First-principles data

| formula | space group | case | method | remark | result |
|---|---|---|---|---|---|
| an O vacancy in amorphous InGaZnO4 of low density (4.75 g/cm³) | - | mean over O sites bonded to 1 In + 1 Ga + 2 Zn | r²SCAN | a learned potential made the glass; not checked against measurements | energy relative to the average O site (charge +2) 0.01 eV |
| initially clean (100) surface of cubic TaN after 5.2 N per nm² were each replaced by 3 Cl | - | 0.77 nm² slab cell | r2SCAN+rVV10 | a rebuilt layer, which a real surface needn't reach; from a provisional projection; r2SCAN+rVV10's magnetism here may be an artefact; the slab may be too thin; the starting surface has a lower form | mean Cl-Ta ICOHP (added Cl bonded to 2 Ta, with at least one of those over 0.6 Å above it) -3.53 eV; mean Cl-Ta bond order ICOBI (added Cl bonded to 2 Ta, with at least one of those over 0.6 Å above it) 0.47 |
| (111) surface of TiN with a full oxygen overlayer where the next nitrogen layer would lie and hydrogen on every third oxygen atom | - | N atom (in C8H27MoN4; bonded to 2 C and Mo) of reacted Mo(NMe2)4 (turned into C8H27MoN4 (with H3 from the slab, on O)), at a coverage of 1.08/nm² | RPBE ΔSCF on r2SCAN+rVV10 geometries | its lab check passed, but had no case like this; an idealized termination; other products may be lower; the hole is probably overscreened in this small cell; a charge-transfer final state, so the main line may lie higher | core-level N 1s binding energy (from the Fermi level, calibrated to one measured line) 398.82 eV; core-level N 1s binding-energy shift (relative to the substrate's own line) 1.60 eV |
| monoclinic zirconium oxide | P2₁/c, #14 | Fe on the Zr site, charge -1, spin 5/2, about C1 symmetry, nucleus: O with 1 Fe at 1.97 Å and 2 Zr at 2.07 to 2.14 Å, 1.97 Å from the atom with the most spin | DD-PBE0 on HSE06 geometries | - | isotropic ¹⁷O hyperfine coupling a -13.2 MHz; axial ¹⁷O hyperfine coupling b (A∥ = a + 2b) -2.41 MHz; quadrupole coupling eQVzz/h of ¹⁷O -2.19 MHz; net spin on the atom (in its Voronoi cell) 0.148 electrons |
| O_i in the interfacial region of Si₄O₅N₂ on Si(001) | - | 5.0 Å into the amorphous Si4O5N2 from interface 2, bonded to 1 N + 1 Si at charge 0, bonded to 2 Si at charge -2 | HSE | one site in one model; not converged with the cell's size; its depth differs with its charge; this method missed its lab check | effective correlation energy U (charge -1) -0.30 eV |
| a-Al₂O₃ with a surface OH coverage of 7.2 per nm² | - | reaction MoCl5 → MoCl4* + Cl* at a full inhibitor layer of ethanol (bound by EtOH + OH* → C2H5O* + H2O; 5.4 per nm²), less one molecule per cell,, 10 Pa gas pressure, 1.11 nm² cell | transition-state theory on HSE06-D3(BJ)//r2SCAN+rVV10 | not checked against measurements; from a constrained structure, not a true saddle; one patch of a glass that a learned potential made; the slab has a lower form; the true top may be higher; with estimated vibrations | log10 of the rate constant of the reaction from the adsorbed state in s⁻¹ (400 °C) -2.8 |
| bilayer of α-In2Se3-type Ga2Se3 (fourfold side down) in AbBcA CaAbC stacking | - | stacking sequence read from the bottom up, capital letters denote anions | DFT-LDA | not checked against measurements; rough, as the gap is nearly or fully closed | energy relative to AbBcA BcCaB stacking 8.97 meV per unit cell; interlayer spacing between the facing atomic planes 3.091 Å; electrostatic potential step (vacuum above minus below) -2142.0 mV; interlayer shear mode of rigid layers 12.1 cm-1; interlayer breathing mode of rigid layers 23.6 cm-1 |
| nickel monoaluminide | Pm3̄m, #221 | (3 3 1̄) free surface, off-axis (110), non-reconstructed, step termination of second-lowest PBEsol energy at midpoint μ, min. coordination 7 at Ni, Al deficiency of 0.5 atoms/period after accounting for bulk and terraces | r2SCAN+rVV10 on rescaled PBEsol geometries | not checked against measurements | surface energy (chemical potentials midway between the pure elements' limits) 2.40 J/m2 |
| amorphous 4:1:1 indium-gallium-zinc oxide | - | O atom (bonded to 4 In at 2.13 to 2.33 Å), no defects, quench #4 | HSE06 on r2SCAN geometries | such values missed their lab check; a learned potential made the glass | quadrupole coupling C_Q of ¹⁷O 2.21 MHz |
| Ge(110), with one H on each top Ge atom | - | etch step (*Ge)(*GeH)GeF2 + HF(g) + H2O(g) → (*Ge)GeF3 + *GeH2 + H2O(g) (HF breaking the Ge-Ge chain bond, with H2O as the proton's relay; once the site has reacted with 1 HF), 1.36 nm² cell | r2SCAN+rVV10 | - | zero-point correction to the activation barrier (from the adsorbed state) -0.10 eV; zero-point correction to the transition-state energy (relative to the separated reactants) 0.08 eV; zero-point correction to the co-adsorption energy of both molecules before reaction 0.18 eV; zero-point correction to the reaction energy (from the separated reactants to the separated products) 0.02 eV |
| tBuCOOH adsorbed on diamond(100)-(2×1), with one H on each dimer atom | - | undissociated, 0.99 molecules/nm² | r2SCAN+rVV10 | - | deformation energy of the surface 0.00 eV; deformation energy of the adsorbate 0.01 eV; interaction energy of the deformed adsorbate and surface -0.44 eV; nonlocal dispersion term of the adsorption energy -0.34 eV |
| the aqueous cleavage of the Si-Si bond of Si(GeH3)2(OH)-SiH3 (a cluster model of SiGe) by F⁻ | - | 3 further explicit waters, etchant at 1 mol/L, associative path | ωB97M-V/C-PCM//B3LYP-D4 | this method missed its lab check; the change with temperature is unreliable | log10 of the Eyring rate per bond in s⁻¹ (80 °C, 1 mol/L of etchant) 2.3 |